{"formula": "the aqueous oxidation of the In-N bond of InCl2(H2O)-NH2 (a cluster model of InN) by H2O2", "case": "3 further explicit waters, etchant at 1 mol/L, multistep oxidation", "xc": "ωB97M-V/C-PCM//B3LYP-D4", "remark": "this method missed its lab check; the change with temperature is unreliable; probably too high, as this functional overestimates saddles with a long O-O bond; the metal has fewer neighbors than in many solids, so may react far more easily than its film; the metal may hold too few waters; ωB97M-V's barriers on metals are below measured ones", "lg(k/s⁻¹) per bond from Eyring theory at 80 °C and c(etchant) = 1 mol/L": -8.0}
{"formula": "methylated a-SiO2 (SiOCH model) with 2.8 Si-CH3 and 1.4 OH per nm²", "case": "ethanol adsorbed, cell footprint 1.45 nm², gas pressure set to 10 Pa", "xc": "transition-state theory on optB88-vdW//r²SCAN+rVV10", "remark": "not checked against measurements; one patch of a glass that a learned potential made; the slab may have a lower form", "log10 of the equilibrium fractional coverage of the molecular (non-dissociated) precursor state at 250 °C, ignoring its reactions": -4.8}
{"formula": "tetragonal Hf0.5Zr0.5O2:Ge (P42/nmc, Ge at 6.25% of cations)", "case": "coherent with the (111) plane of the polar phase at 0% biaxial strain, in its own most stable orientation, one SQS supercell (Hf15Zr15Ge2O64)", "xc": "r²SCAN+rVV10", "ECN of Ge": 4.0, "average bond length of Ge [Å]": 1.798, "ECN of Hf": 6.3, "average bond length of Hf [Å]": 2.121, "ECN of Zr": 6.5, "average bond length of Zr [Å]": 2.143}
{"formula": "a bilayer of α-In2Se3 (fourfold side down) on α-In2Se3 (fourfold side up) in AcBbA BcCaB stacking", "case": "sites lettered from the bottom, anions in capitals, doped by two symmetric gates, carriers at 300 K, atoms held fixed", "xc": "rev-vdW-DF2", "remark": "not checked against measurements; rough if the carriers fill a light pocket", "Fermi level position with respect to the VBM for 3×10¹³ holes/cm² [meV]": 30, "Fermi level position with respect to the VBM for 1×10¹³ holes/cm² [meV]": 60, "Fermi level position with respect to the VBM for 0.3×10¹³ holes/cm² [meV]": 91, "Fermi energy measured from the conduction band edge at a sheet electron density of 0.3×10¹³ cm⁻² [meV]": 57, "Fermi energy measured from the conduction band edge at a sheet electron density of 1×10¹³ cm⁻² [meV]": 133, "Fermi energy measured from the conduction band edge at a sheet electron density of 3×10¹³ cm⁻² [meV]": 376}
{"formula": "Au adatom on Au(100)", "xc": "transition-state theory on r²SCAN+rVV10", "remark": "this method missed its lab check on barriers; the prefactor is assumed, and may be tenfold off", "exchange frequency per pathway with a surface atom at 25 °C [s⁻¹]": 2.3e+07, "exchange frequency per pathway with a surface atom at 100 °C [s⁻¹]": 2.3e+08, "exchange frequency per pathway with a surface atom at 250 °C [s⁻¹]": 3.3e+09, "exchange frequency per pathway with a surface atom at 400 °C [s⁻¹]": 1.4e+10}
{"formula": "OH-terminated amorphous Al2O3 (7.2 OH nm⁻²)", "case": "reaction O-H* + Ru(EtCp)2 → O-Ru(EtCp)* + EtCpH (Ru(EtCp)2 = bis(ethylcyclopentadienyl)ruthenium) at a full inhibitor layer of acetic acid (bound by AcOH + OH* → C2H3O2* + H2O; 5.4 per nm²), less one molecule per cell,, slab cell with a surface area of 1.11 nm²", "xc": "r²SCAN+rVV10", "remark": "not checked against measurements; one patch of a glass that a learned potential made; the reference layer relaxed to a lower form; the slab has a lower form", "reaction energy with the products still adsorbed, referenced to the separated reactants [eV]": 1.12, "overall reaction energy, separated reactants to separated products [eV]": 1.91}
{"formula": "gallium antimonide", "case": "chlorine in an interstitial position", "xc": "r²SCAN+rVV10 with HSE06 band edges", "remark": "an unsure finite-size correction; a lower state may be missing; not converged with the cell's size; spin-orbit coupling matters here, and is left out", "(+/-) charge transition level above the VBM [eV]": 0.47, "(+/-) charge transition level below the CBM [eV]": 0.41}
{"formula": "YNiSn", "sg": "Pnma", "case": "r2SCAN structure, axes b < a < c", "xc": "r2SCAN meta-GGA", "specific Sharvin conductance, (111) plane [×10¹⁵ S/m²]": 0.475}
{"formula": "amorphous mixed oxide of indium, gallium and zinc in the atomic proportions 5:1:3", "case": "O atom (neighbours Zn at 2.05 Å (which has 5 O), Zn at 2.21 Å (4 O), In at 2.23 Å (6 O), In at 2.37 Å (6 O); 2.5 Å from the defect) at interstitial H (charge 0; as H on metal; nearest metals Zn at 1.7 Å, In at 2.2 Å, Zn at 2.6 Å, Ga at 3.0 Å and Ga at 3.2 Å)", "xc": "r2SCAN meta-GGA", "remark": "a learned potential made the glass; the structure isn't a minimum in HSE06; this form is never the stable one in HSE06", "s contribution to the local spin moment in the PAW sphere [electrons]": 0.005, "p-electron spin moment of the atom within its PAW sphere [electrons]": 0.131}
{"formula": "CH3C/Al3Ta(110) (Al-terminated)", "xc": "rev-vdW-DF2", "shortest C–Al bond length between adsorbate and surface [Å]": 1.97, "shortest C–Ta bond length between adsorbate and surface [Å]": 2.23, "r(C–C) within the adsorbate [Å]": 1.52, "longest C-H bond length in the adsorbate [Å]": 1.11}
{"formula": "amorphous InGaO_x (In/Ga = 1/1)", "case": "O atom (bonded to 3 In and 1 Ga; 3.83 Å from the defect) at an O vacancy holding two H (charge 0; as two H on metals; the missing O was bonded to 1 In and 2 Ga; nearest metals Ga at 1.9 Å, Ga at 2.0 Å, In at 2.2 Å, In at 3.5 Å and Ga at 3.7 Å)", "xc": "HSE06 on r²SCAN geometries", "remark": "such values missed their lab check; a learned potential made the glass; the sign means little, as η is near 1", "¹⁷O quadrupolar coupling constant C_Q [MHz]": 2.44}
{"formula": "solution-phase reaction Mo(O)2(OH)(OMo(O)2(OH)) + CH3COOH = Mo(O)2(OH)(OC(O)(CH3)) + Mo(O)2(OH)2 (as written, in water)", "case": "1 M undissociated species in pure water, implicit solvent only", "xc": "DLPNO-CCSD(T)/CBS//B3LYP-D4 plus ωB97M-V/SMD solvation", "remark": "checked against only a few measurements", "change in Gibbs energy on reaction at 25 °C [kJ/mol]": 36.2}